DFT results

Within PBEsol, P substituting for Si at the coincidence interface of Si-terminated NiSi2(111) with N-terminated TiN(111) (one solute atom per 0.88 nm², matched at 7:12 surface cells, rotated by 10.9°, TiN strained by -2.8% and -2.8%) (remark: not checked against measurements; an idealized interface, with no sites tried inside the TiN) is found to have an E_seg,min (from a substitutional site in bulk NiSi2, negative if bound) of -0.71 eV.

Within RPBE, Cl substituting for Si at the coincidence interface of Si-terminated NiSi2(111) with Ta-terminated WC-type TaN(0001) (one solute atom per 0.88 nm², matched at 7:12 surface cells, rotated by 10.9°, TaN strained by -1% and -1%) (remark: not checked against measurements; an idealized interface, with no sites tried inside the TaN) is found to have an E_seg,min (from a substitutional site in bulk NiSi2, negative if bound) of -0.91 eV.